Computed values

| Crystal | Space group | Case | Functional | Remark | Result |
|---|---|---|---|---|---|
| gas-phase reaction YCp2(vinyl) → YCp2 + vinyl | - | - | a collision-limit estimate on ωB97M(2)//PBE0-D3(BJ) | not checked against measurements | log10 of an upper bound on the high-pressure rate constant in s⁻¹ (200 °C) -18.8; log10 of an upper bound on the high-pressure rate constant in s⁻¹ (300 °C) -12.3; log10 of an upper bound on the high-pressure rate constant in s⁻¹ (400 °C) -7.6 |
| hafnium orthosilicate (HfSiO4) | #141 | oxygen divacancy, in its lowest form at each charge | DD-r²SCAN | its two charges lie on unlike sites or axes; not checked against measurements | transition level above valence band (+4/+2) 4.08 eV; pressure coefficient of the transition level's height above the valence band (+4/+2) -16 meV/GPa; pressure coefficient of the transition level's depth below the conduction band (+4/+2) 40 meV/GPa |
| LuZn3 intermetallic | #62 | r2SCAN structure, axes b < a < c | HSE06 + Boltzmann transport with a constant relaxation time | the same calculation in r2SCAN missed its lab check on Hall coefficients for a constant mean free path; a component's sign depends on the scattering that is assumed | ordinary weak-field Hall coefficient at 295 K (negative if electron-like) (field along a) 5.57 ×10⁻¹⁰ m³/C; ordinary weak-field Hall coefficient at 295 K (negative if electron-like) (field along b) -1.32 ×10⁻¹⁰ m³/C; ordinary weak-field Hall coefficient at 295 K (negative if electron-like) (field along c) 4.06 ×10⁻¹⁰ m³/C; ordinary weak-field Hall coefficient at 295 K (negative if electron-like) (averaged over directions) 2.77 ×10⁻¹⁰ m³/C |
| clean (100) surface of TiN | - | reaction SiH3(NSi2H6) → SiH2(NSi2H6)* + H*, 1.16 nm² cell, gas at 10 Pa | transition-state theory on rev-vdW-DF2//r²SCAN+rVV10 | this method missed its lab check on sticking probabilities; assumes that the H is carried off; with estimated vibrations | log10 of the net rate per site in s⁻¹, ignoring competing reactions (150 °C) 2.1; log10 of the net rate per site in s⁻¹, ignoring competing reactions (250 °C) 2.3; log10 of the net rate per site in s⁻¹, ignoring competing reactions (350 °C) 1.5; log10 of the net rate per site in s⁻¹, ignoring competing reactions (450 °C) 1.0 |
| α-cristobalite SiO2(101) with 4.9 Si-H per nm² | - | etch step (*O)3SiH + HF(g) → (*O)3SiF + H2(g) (HF replacing H), 1.63 nm² cell | transition-state theory on HSE06-D3(BJ)//r²SCAN+rVV10 with a ωB97M-V cluster correction | r2SCAN+rVV10 missed its lab check on barriers | log10 of the rate of crossing the barrier in s⁻¹ (from the gas at 1 Torr, per free site, 25 °C) -19.6; log10 of the rate of crossing the barrier in s⁻¹ (from the gas at 1 Torr, per free site, 250 °C) -9.9; log10 of the rate of crossing the barrier in s⁻¹ (from the gas at 1 Torr, per free site, 600 °C) -4.7; log10 of the rate constant of crossing the barrier in s⁻¹ (from the adsorbed state, 25 °C) -13.7; log10 of the rate constant of crossing the barrier in s⁻¹ (from the adsorbed state, 250 °C) -2.6 |
| SiMe3(NMe2) adsorbed on hydroxylated α-Al2O3(0001), with 15.3 bridging OH per nm² | - | coverage 0.73 per nm², intact | r²SCAN+rVV10 | - | shortest hydrogen bond (O-H···N, from the surface's H to the acceptor) 2.03 Å; largest change in Si-N bond length on adsorption 0.022 Å; largest change in Si-C bond length on adsorption -0.010 Å; largest change in C-N bond length on adsorption 0.010 Å |
| nickel monoaluminide (NiAl) | #221 | Br trapped at a vacancy of Ni, Br next to 8 Al and 6 Ni, including the vacancy's formation, Br taken from Br2 gas, removed Ni referred to the pure element | PBEsol on rescaled r²SCAN geometries | not checked against measurements | solution energy (without zero-point energy) 4.30 eV; solution energy (with zero-point energy from r2SCAN) 4.32 eV |
| N on O's site in amorphous Ga2O3 | - | at an O site originally bonded to Ga at 1.84 Å, Ga at 1.84 Å, Ga at 1.91 Å | DD-PBE0 | a learned potential made the glass; not checked against measurements, and a related check on crystals missed; one site in one model; may include the glass's own relaxation | transition level below conduction band (+1/-1) 2.57 eV; transition level above valence band (+1/-1) 2.36 eV |